r²SCAN gives hexagonal Hf₃Pd₃Al₂(112̄0) [P6₃/mcm] a work function of 4.1 eV.
r²SCAN+rVV10 predicts that hexagonal NiSn₃ [P6₃/m] has a shear modulus of 37 GPa and a Young's modulus of 95 GPa.
HSE predicts that Cu2ZnSiTe4 [I-4] (no spin) has a calculated least direct gap of 1.55 eV and a density of 5.63 g/cm³. Experimentally, Cu2ZnSiTe4 (tetragonal) has a density of 5.795 g/cm³ (from X-ray cell). Experimentally, Cu2ZnSiTe4 (tetragonal, I-42m) has a band gap of 1.47 eV.
r²SCAN+rVV10 gives monoclinic CsKGeS₂ [C2/m] a magnetic moment of 0.0 μB/atom.
r²SCAN predicts that YPt2Au3 [Imm2] (remark: 35% if the elements aren't told apart) has a share of the equilibrium shape on its main form of face of 29 %.
HSE predicts that monoclinic Ca₂Ta₂O₇ [P2₁/c] has a calculated band gap of 6.0 eV.
r²SCAN gives Zr6O [R-3] (no spin) a formation energy of -0.9 eV/atom.
r²SCAN+rVV10 predicts that skutterudite RhAs₃ has a calculated band gap of 0.0 eV.